## one Sc atom on free-standing monolayer h-BN with a Stone-Wales defect, at its deepest site
r2SCAN+rVV10 results
vertical displacement from the sheet midplane, upward positive: -1.33 Å
Bader charge of Sc: 1.78 e
Hirshfeld moment on Sc: 0.33 μ_B
N↑ − N↓: 1 μ_B
nearest-neighbour Sc–N distance: 1.97 Å
nearest-neighbour Sc–B distance: 2.33 Å

## one He atom on free-standing 1H-MoSe2 monolayer containing one O_Se substitution in the upper Se sublayer, saddle-point configuration for penetration
r2SCAN+rVV10 results
guest z-position relative to the sheet's mid-plane, positive upward: -0.66 Å
lateral dist. to defect center: 1.74 Å
Bader charge on He: -0.11 e
nearest-neighbor distance from guest He to sheet Mo: 1.87 Å
average in-plane displacement of the opening's nearest atoms away from the guest: 0.12 Å
largest shift in position of a sheet atom: 0.27 Å

## lone strontium atom on a free-standing one-layer 1H-MoSe2 membrane with one missing Se atom in the top face, adsorption from the upper side, relaxed
r2SCAN+rVV10 results
remark: this method missed its lab check
vertical displacement from the sheet midplane, upward positive: 2.72 Å